Computed values

## silicon(110) contacted by Lu$_{3}$Si$_{5}$, with Y segregation
r2SCAN results
interface energy: 0.01 J/m^2

## bilayer with MoSTe on top of MoTeSe
r2SCAN+rVV10 results
E$_{b}$: 17.89 meV Å⁻²
interlayer spacing: 3.70 Å
interface dipole (ID): -0.141 eV

## Ba$_{3}$SnO(100) (Pm$\bar{3}$m) on a dysprosium(10$\bar{1}$0) (P6$_{3}$/mmc) substrate
r2SCAN+rVV10 results
ideal work of separation: 1.49 J/m^2
shortest interatomic distance across the interface: 3.04 Å
contact potential: -0.48 eV

## CaTa$_{4}$O$_{11}$(10$\bar{1}$2) (P6$_{3}$22)/gallium nitride (10$\bar{1}$0) (P6$_{3}$mc) heterojunction
r2SCAN+rVV10 with HSE06 band edges results
hole barrier from CaTa$_{4}$O$_{11}$ into GaN: -1.31 eV
electron barrier from GaN into CaTa$_{4}$O$_{11}$: 0.45 eV

## alumina(0001) (R$\bar{3}$c) on a monolayer molybdenum disulfide substrate
r2SCAN+rVV10 results
remark: an idealized interface; this method failed its lab check
ion-relaxed inverse interfacial capacitance C$_{i}$⁻¹: -0.7 m²/F
relaxed-ion equivalent oxide thickness change ΔEOT: -0.3 Å

## YCuS$_{2}$(100) (Pnma) on an aluminum antimonide (100) (F$\bar{4}$3m) substrate
r2SCAN+rVV10 results
shortest interatomic distance across the interface: 2.24 Å
dipole-induced potential shift at the interface: -0.48 eV

## BL Lu$_{2}$CCl$_{2}$
r2SCAN+rVV10 results
W$_{sep}$: 0.24 J/m^2
shear stiffness: 11.8 GPa/nm
interlayer gap between outermost atomic planes: 3.022 Å

## largely disordered Zr$_{3}$Cr on an a-ZrO$_{2}$ substrate, interfacial oxygen 4.5 nm⁻²
r2SCAN results
remark: a learned potential made the glass; this method failed its lab check
gate electrode EWF: 3.532 eV

## platinum(111) in contact with zinc blende-type boron nitride (110)
r2SCAN+rVV10 results
interfacial separation: 1.97 Å

## zirconia(001) (P4$_{2}$/nmc) on a magnesium aluminate (100) (Fd$\bar{3}$m) substrate
r2SCAN+rVV10 results
shortest interatomic distance across the interface: 1.81 Å

## molybdenum disulfide (0001) (P6$_{3}$/mmc) on an Al$_{4}$SiC$_{4}$(10$\bar{1}$0) (P6$_{3}$mc) substrate
r2SCAN+rVV10 results
ideal work of separation: 0.91 J/m^2
shortest interatomic distance across the interface: 1.79 Å
dipole-induced potential shift at the interface: 0.87 eV

## silicon nitride (10$\bar{1}$0) (P6$_{3}$/m)/boron nitride (0001) (P6$_{3}$/mmc) heterojunction
r2SCAN+rVV10 with HSE06 band edges results
hole barrier from Si$_{3}$N$_{4}$ into BN: 0.47 eV
electron barrier from BN into Si$_{3}$N$_{4}$: 0.75 eV

## bilayer with HfSSe on top of tungsten diselenide
r2SCAN+rVV10 with HSE06 band edges results
electron barrier from WSe$_{2}$ into HfSSe: -1.239 eV

## YLuO$_{3}$/SrZr$_{0.25}$Ti$_{0.75}$O$_{3}$ heterojunction, coherently strained to (001)-oriented YLuO$_{3}$
a dielectric-dependent hybrid+SOC results
hole barrier from YLuO$_{3}$ into SrZr$_{0.25}$Ti$_{0.75}$O$_{3}$: 0.291 eV
computed band gap of YLuO$_{3}$: 6.357 eV
computed band gap of SrZr$_{0.25}$Ti$_{0.75}$O$_{3}$: 3.650 eV

## ditantalum silicide (211) (I4/mcm) on an aluminum antimonide (110) (F$\bar{4}$3m) substrate
r2SCAN+rVV10 results
remark: this method failed a lab check: work of separation
ideal work of separation: 2.07 J/m^2

## Rh2Si on InAlAs2(001)
r2SCAN with HSE06 band edges results
remark: this method failed a lab check: a barrier's change between two contacts on one III–V crystal; this method failed a lab check: a barrier's change between two nitrides or other such compounds on Si or Ge
Φ$_{Bn}$: 0.61 eV
Φ$_{Bp}$: 0.75 eV